crystal  case  method  remark  activation barrier relative to the adsorbed state [eV]  transition-state energy relative to the separated reactants [eV]
amino-functionalized HfO2(001) (monoclinic phase, μ-NH2 coverage 3.8/nm², μ-OH coverage 3.8/nm²)  reaction MoO2Cl2 → MoO2Cl* + Cl*, lateral cell area: 1.06 nm²  HSE06-D3(BJ)//r²SCAN+rVV10  r2SCAN+rVV10 missed its lab check on barriers; a lower path may exist; the slab has a lower form  0.82  -1.32